First-principles data

Crystal	System	Functional	Remark	ε(0/-1) − E_VBM, GaN [eV]	ε(-1/-2) − E_VBM, GaN [eV]
Ga vacancy near the interface of Al2O3 on GaN(0001)	depth 3.4 Å in GaN, interface 1 = Ga-polar (0001) GaN meeting Al₂O₃, 4 N nearest neighbours	r²SCAN	one site in one model; a metastable level in HSE06; the same calculation in HSE06 missed its lab check	1.07	1.34